Simulation summary

Crystal  Space group  Case  Method  Remark  Result
the aqueous conversion of [Ti(HPO4)2(OH)2(H2O)]²⁻ (distorted octahedral, singlet, ligand bound by 3 phosphoryl O, protonated at phosphoryl O ×2) to [Ti(HPO4)2(OH)2]²⁻ (trigonal bipyramidal, singlet, ligand bound by 3 phosphoryl O, protonated at phosphoryl O ×2)  -  balanced by liquid water; ligand, in any protonation state: phosphate  r²SCAN-D4/SMD//B3LYP-D4 with no outer waters  not checked against measurements  standard Gibbs energy change at 25 °C 0.3 kJ/mol
4H-SiC  -  (F_i + C_Si) complex, Si(h) site, total magnetization 1 μ_B (q = 0) and 0 μ_B (q = -1), metastable structure at q = -1  DD-r²SCAN  one charge is never the lowest (negative U); the pair isn't bound at some charges  mass-weighted displacement ΔQ between the charge states (0/-1) 2.39 amu^½ Å; largest displacement of an atom between the charge states (0/-1) 0.38 Å
aminated monoclinic HfO2(001) (bridging NH2: 3.8 nm⁻², bridging OH: 3.8 nm⁻²)  -  surface Hf atom (bonded to 6 O; 1.7 Å below the adsorbate-free surface's top heavy atom) beside reacted Hf(NMe2)4 (turned into C8H25HfN4 (with H from the slab, on N and O)), coverage = 0.95/nm2  HSE06 ΔSCF on r²SCAN+rVV10 geometries  its lab check passed, but had no case like this; the surface is metastable, as it has a lower form; other products may be lower; less sure for a transition metal in a compound  core-level Hf 4f7/2 binding-energy shift (relative to the substrate's own line) -0.43 eV
bare Cu2O(111)  -  surface Cu atom (bonded to 2 O; 1.1 Å below the adsorbate-free surface's top heavy atom; one of 2 alike) beside reacted AlMe3 (split into CH3Al (on O), CH3 (on O) and CH3CuO (with CuO from the slab, with no bond to the surface)), coverage 0.81 per nm²  r²SCAN on r²SCAN+rVV10 geometries  another termination may be more stable; the surface is metastable, as it has a lower form; includes a rearrangement of the slab; other products may be lower  Bader charge of Cu (ground state) 0.54 e; Bader charge of Cu (with the core hole, counting its charge) 1.08 e
CoSi2(110) slab with one Br atom substituted at the Si site 3.8 Å below its Co/Si-terminated surface  -  -  RPBE on rescaled rev-vdW-DF2 geometries  the same calculation in rev-vdW-DF2 missed its lab check on pure metals  substitution energy (Br taken from gaseous HBr minus ½ H2, Si returned to solid Si) 3.75 eV
lone Al adatom on free-standing phosphorene-like (puckered) monolayer SnSe  -  -  HSE06  not checked against measurements  binding energy of the free neutral atom to the sheet (positive if bound) 1.61 eV
a single Ge adatom on Rh(110)  -  -  transition-state theory on RPBE with PBEsol's prefactor  the same calculation in r2SCAN+rVV10 missed its lab check on barriers  rate per path of hopping in the second easiest direction (25 °C) 1.4e-05 s⁻¹; rate per path of hopping in the second easiest direction (100 °C) 0.040 s⁻¹; rate per path of hopping in the second easiest direction (250 °C) 340 s⁻¹; rate per path of hopping in the second easiest direction (400 °C) 52000 s⁻¹
H interstitial near the interfaces of Hf0.5Zr0.5O2 on SiO2 on Si(001)  -  3.1 Å into the amorphous Hf0.5Zr0.5O2 from interface 2, the first interface of SiO2 with Hf0.5Zr0.5O2, bonded to 1 O at charge +1, bonded to 2 Hf + 1 Zr at charge -1  HSE06  one site in one model; one charge is only metastable; the glass itself may hold the carrier; this method missed its lab check; includes rebonding  mass-weighted displacement ΔQ between the charge states (+1/-1) 19.6 amu^½ Å
LaF3(0001)  -  ligand transfer F* + Al(CH3)2(OCH3) → OCH3* + AlF(CH3)2, which hands OCH3 to a top La atom (originally bonded to 9 F), 1.33 nm² cell  rev-vdW-DF2//r²SCAN+rVV10  not checked against measurements; other bonds change too  reaction energy (from the separated reactants to the separated products) -0.07 eV; reaction energy (from the separated reactants to the adsorbed products, before desorption) -1.76 eV; desorption energy of the gaseous product 1.68 eV
amorphous oxide of In and Ga in the atomic ratio 2:1  -  Ga atom (with a share of the trapped electrons; neighbours O at 1.87, 1.92 and 1.92 Å; nearest metal In at 2.72 Å; 1.68 Å from the defect) at an O vacancy (charge 0; the missing O was bonded to 2 In and 1 Ga; nearest metals Ga at 1.7 Å, In at 1.9 Å, In at 2.4 Å, In at 3.0 Å and Ga at 3.1 Å)  HSE06 on r²SCAN geometries  such values missed their lab check; a learned potential made the glass; the sign means little, as η is near 1  quadrupole coupling C_Q of ⁷¹Ga 17.0 MHz; field-gradient asymmetry η 0.97
hydroxylated α-Al2O3(0001) surface with 15.3 bridging OH groups per nm²  -  O atom (bonded to C and In; accepting an H bond from O; one of 6 alike) of intact adsorbed In(acac)3, coverage = 0.73/nm2  PBEsol ΔSCF on r²SCAN+rVV10 geometries  not checked against measurements  core-level O 1s binding-energy shift (relative to O bonded to C and In in gaseous In(acac)3) -0.92 eV
Si(001)-(2×1) slab with the remaining surface sites passivated by hydrogen  -  band of the rock of GeH3 bonded to Ge (2 modes per cell) at the reacting site after the step Ge2H6(g) → Ge2H5* + H* (at the two atoms of one dimer (bare Si and bare Si)), lateral cell size 2.4 nm²  PBEsol  not checked against measurements; the product may have lower forms; rough, from few k-points  infrared intensity (per cell, summed over both in-plane directions) 23 km/mol
interstitial F at the metastable form of the coincidence interface of Si-terminated NiSi2(111) with N-terminated TiN(111)  -  one solute atom per 0.88 nm², matched at 7:12 surface cells, rotated by 10.9°, TiN strained by -2.8% and -2.8%  r2SCAN  this method missed its lab check; an idealized interface, with no sites tried inside the TiN; the clean interface may be only metastable; the fracture surfaces are metastable; the conductor would break within itself first  Rice-Wang change in the work of separation per solute atom (negative if embrittling) (solute on the TiN fracture surface) -1.75 eV; change in the work of separation per area (solute on the TiN fracture surface) -0.32 J/m²
amorphous oxide of Ga and Zn in the atomic ratio 1:5  -  O atom (of a hydroxyl; neighbours Zn at 2.02 Å (which has 4 O), Zn at 2.06 Å (4 O), Zn at 2.07 Å (2 O); H at 1.017 Å; 1.02 Å from the defect) at interstitial H (charge -1; as a hydroxyl; nearest metals Zn at 2.5 Å, Zn at 2.5 Å, Zn at 2.6 Å, Zn at 2.6 Å and Zn at 2.9 Å)  LAK ΔSCF on r²SCAN geometries  a learned potential made the glass; it may ionize in a larger cell; metals trap two of the electrons, and in HSE06 such forms are almost never as stable as charge +1; includes a lasting rearrangement of the glass; without the cell's charged background, about 0.2 eV higher per unit of positive charge  core-level O 1s binding-energy shift (relative to its element's mean in the defect-free film) 0.76 eV
amorphous oxide of Ga and Zn in the atomic ratio 1:2  -  O atom (of a hydroxyl; neighbours Zn at 2.05 Å (which has 3 O), Zn at 2.08 Å (5 O), Zn at 2.16 Å (5 O); H at 0.968 Å; 0.97 Å from the defect) at interstitial H (charge -1; as a hydroxyl; nearest metals Zn at 2.2 Å, Zn at 2.4 Å, Zn at 2.4 Å, Zn at 2.4 Å and Zn at 2.7 Å)  LAK on r²SCAN geometries  such values missed their lab check; a learned potential made the glass; metals trap two of the electrons, and in HSE06 such forms are almost never as stable as charge +1; includes a lasting rearrangement of the glass  quadrupole coupling C_Q of ¹⁷O -7.16 MHz; field-gradient asymmetry η 0.26
bare Co(0001) substrate  -  ordered monolayer of the thiol C6H5F9S (R-SH → RS* + ½ H2, R = 1H,1H,2H,2H-perfluorohexyl), 3.81 × 10¹⁴ molecules/cm², 2 per cell  optB88-vdW on rev-vdW-DF2 geometries  not checked against measurements  reaction energy per molecule (from the uncoated surface and the gas, negative if favourable) -2.35 eV
amorphous oxide with a metal composition of In:Ga:Zn = 5:1:6  -  Ga atom (with a share of the trapped electrons; neighbours O at 1.86, 1.92 and 2.08 Å; nearest metal Zn at 2.40 Å; 2.67 Å from the defect) at an O vacancy holding one H (charge -1; as H on metal; the missing O was bonded to 3 In and 1 Ga; nearest metals In at 2.2 Å, In at 2.6 Å, Ga at 2.7 Å, In at 2.8 Å and In at 3.3 Å)  r2SCAN  a learned potential made the glass; it may ionize in a larger cell; metals trap two of the electrons, and in HSE06 such forms are almost never as stable as charge +1  gain of s electrons in the atom's sphere (relative to the same atom without the defect) 0.13
amorphous oxide with a metal composition of In:Ga:Zn = 3:2:1  -  In atom (bonded to 5 O; 2.45 Å from the defect) at interstitial H (charge +1; as a hydroxyl; nearest metals Zn at 2.3 Å, In at 2.4 Å, In at 2.6 Å, In at 2.7 Å and In at 3.5 Å)  r2SCAN  such values missed their lab check, which had only other elements; a learned potential made the glass  quadrupole coupling C_Q of ¹¹⁵In 156 MHz; field-gradient asymmetry η 0.47
reactant complex (RC) for the abstraction HfCl4(g) + GeH3(g) → HfCl3(g) + GeH3Cl(g)  -  doublet state  PBE0-D3(BJ)//ωB97X-D3(BJ)  not checked against measurements; strong spin-orbit coupling is left out  enthalpy at 298 K relative to the separated reactants -24.2 kJ/mol
TiSi2  Cmcm  neutral Ti vacancy, rich limits set by the pure elements or spontaneous vacancies, ignoring other compounds  optB86b-vdW on r²SCAN geometries  not checked against measurements  formation energy (Ti-rich) 2.79 eV; formation energy (Si-rich) 1.09 eV
reaction Hf(cyclo[CCHCHCHCH])Cp(NH)Cl* → HfCp(NH)Cl* + cyclo[CCHCHCHCH]* on Hf/N-terminated HfN(100)  -  -  optB88-vdW//rev-vdW-DF2  this method puts whole depositions too far uphill  reaction energy (each species adsorbed separately) 0.31 eV
BP  F-43m, no. 216  Mn on B's site at the P core of the 30° Shockley partial, Burgers vector 1/6⟨112⟩, line along ⟨110⟩, glide plane (111), core structure: glide set, with its core atoms paired along the line, one defect per 12.8 Å of line  HSE06 on r²SCAN geometries  the same calculation in r2SCAN missed its lab check in Si  binding energy to the dislocation (positive if they attract, Fermi level 0.16 eV above the valence band) 1.86 eV; binding energy to the dislocation (positive if they attract, Fermi level 1.68 eV above the valence band) 2.26 eV
RuO4 on Ru/Si-terminated RuSi(110) (CsCl type) with 14.4 Si/nm² precoverage  -  simulation cell of 0.97 nm² in the surface plane  rev-vdW-DF2  the surface itself rearranges; the layer rearranges into a higher form than its reference, and a lower one may exist; it may split as it lands  net Bader charge on the adsorbate -5.31 e; work function change on adsorption 0.60 eV; highest harmonic wavenumber of the adsorbate 720 cm-1
TiC  Fm-3m, no. 225  N_i defect, a further low-energy defect structure, host C dislodged to an off-lattice position by N taking its site, 6 Ti and 1 C around the N atom, which lies 0.17 Å from the closest ideal C site  RPBE on rescaled r²SCAN geometries  not checked against measurements; the lowest interstitial has a host atom off its site, which may take a high barrier to reach  relative energy (above r2SCAN's most stable site, which has N next to 6 Ti, host C displaced off the lattice sites; without zero-point energy) 0.18 eV